formula & space group & theory & max. AM spin splitting [eV] & mean altermagnetic band splitting [eV] & E(lowest non-altermagnetic order) − E(lowest altermagnetic order) [meV per magnetic atom] \\
\hline
Co2Fe6VO8(PO4)3 & C2 & r2SCAN+U & 0.41 & 0.155 & 13.6 \\
Sr2AlGeRu2O10 & #13 & r2SCAN & 0.23 & 0.063 & 3.1 \\
cobalt titanium trioxide & #161 & r2SCAN+U & 0.19 & 0.032 & 3.6 \\
Mn2HfSe4 & #65 & r2SCAN & 0.69 & 0.087 & 1.5 \\
PbCuO2 & Imma & r2SCAN & 0.22 & 0.041 & 13.9 \\
FeTiO3F & #9 & r2SCAN+U & 0.68 & 0.117 & 17.9 \\
LiNbO3-type FeInO3 & - & r2SCAN & 0.30 & 0.038 & 62.7 \\
KCuMoO4(OH) & #62 & r2SCAN & 0.06 & 0.006 & 0.3 \\